Calculated properties

* trigonal Ti5V7 (P-3m1), (10-10) face, 12.9 Å film: PBEsol specific surface energy 2.11 J m⁻²
* tetragonal MgZr2In (I4/mmm): r2SCAN cell parameter a 4.427 angstrom, c 8.911 angstrom
* Zr10Ga2CdIn3 (Fmm2): PBEsol enthalpy of formation -0.38 eV/atom
* TaW3SSe7 (Pm), neutral Se vacancy (site 1 of 7), 24-atom cell: r2SCAN DOS near EF (about ±0.4 eV) 0.314 states/eV per atom
* tetragonal Y5Te (P4/mmm), (110) face, 13.4 Å film: r2SCAN nearest-neighbor distance averaged over all atoms 3.281 angstrom, separation of the film's two opposite outermost atomic planes 11.50 angstrom, minimum distance between any two atoms 3.157 angstrom
* hexagonal Mo3GaSe3 (P6_3/m): HSE06 theoretical energy gap between occupied and unoccupied states 0.000 eV
* monoclinic ZrSn4S2Se8 (Cm), nanosheet, 2 layers: HSE06+D3(BJ) E_vac − E_CBM 5.51 eV
* tetragonal LaTi2Rh2 (I4/mmm), Lu incorporated on the La sublattice, 1 in 5: r²SCAN+rVV10 substitution energy 0.02 eV
* trigonal W2Al (P-3m1): EAM (force field) volume per atom 17.1 Å3/atom
* ZrTiN (Pmmn), P substituting for N, 1 in 8: r2SCAN cell parameter a 3.245 angstrom, unit-cell parameter b 4.199 angstrom, c 6.626 angstrom, mean distance between the dopant and its 6 nearest neighbours 2.359 angstrom, relative variation of the volume per atom 4.061 %
* MnTa2F12, neutral vacancy on the F sublattice (site 6 of 6) in a sheet, 30-atom cell: r²SCAN+rVV10 total spin magnetic moment of the cell 11 μ_B, maximum atom-resolved spin moment 4.409 μ_B
* trigonal Mg3Y3Cu2Ga (P31m): SOGGA DOS near EF (about ±0.4 eV) 0.732 states/eV per atom
* BeZnS2, (010) film, about 12 Å thick ({10-10} on the underlying hexagonal axes): WC ionization potential 6.00 eV
* hcp Ca (P6_3/mmc), (0001) face, 16.0 Å film: optB86b-vdW DOS near EF (about ±0.2 eV) 1.415 states/eV per atom
* tetragonal Ca2Ir3ZnGa4 (P-4m2), Cd incorporated on the Ga sublattice (site 2 of 3), 1 in 16: PBEsol DOS near EF (about ±0.4 eV) 0.446 states/eV per atom
* tetragonal K2PtBr4 (P4/mmm), Te incorporated on the Br sublattice, 1 in 16: TASK (remark: doubtful: the result may have an error that comes from the set-up or the analysis) maximum atom-resolved spin moment 0.404 μ_B
* tetragonal Ag3Sn (I4/mmm), (100) face, 8.4 Å film: HSE06 work function φ 4.27 eV
* monoclinic SO3 (P2_1/c), Sb incorporated on the S sublattice, 1 in 8: rVV10 total spin magnetic moment of the cell 1 μ_B, maximum atom-resolved spin moment 0.465 μ_B
* rhombohedral Na2ScAgF6 (R3), neutral Ag-on-Na antisite (site 1 of 2), 30-atom cell: r2SCAN average displacement of first-nearest-neighbor atoms away from the defect site 0.126 angstrom, maximum host-atom displacement Δr_max 0.186 angstrom
* triclinic SrV2P4O14 (P-1), As incorporated on the P sublattice (site 1 of 2), 1 in 8: r2SCAN total spin magnetic moment of the cell 8 μ_B, maximum atom-resolved spin moment 1.861 μ_B
* tetragonal ScTa2Al4 (I4/mmm), Hf incorporated on the Ta sublattice, 1 in 8: PET-OMAD-S (machine-learned potential) substitution energy 0.04 eV
* tetragonal Au5Zn4Ge (P4/mmm), (101) face, 12.5 Å film: r2SCAN specific surface energy 0.88 J m⁻²
* tetragonal RhCoAl2 (P4/mmm): PBEsol total magnetic moment per atom 0.02 μB per atom
* monoclinic In8Al4P6Sb3As3 (Cm): PBEsol enthalpy of formation -0.21 eV/atom